r²SCAN+rVV10 gives the reaction As-As + HCl → As-Cl + H-As of one molecule with one As-As bond in amorphous As2Se3 (at one 2.5 Å bond picked as typical, with the attacked As bonded to 2 Se and 1 As, and the leaving As to 2 Se and 1 As at angles of 89° and 101° to the bond, in the product) (remark: a learned potential made the glass) an As(attacked)–As(leaving) distance of 4.64 Å, a distance between the attacked As and the Cl of the molecule of 2.20 Å, a distance of the transferred hydrogen atom from the molecule's chlorine atom of 2.60 Å and a separation between the departing arsenic and the hydrogen being transferred of 1.54 Å.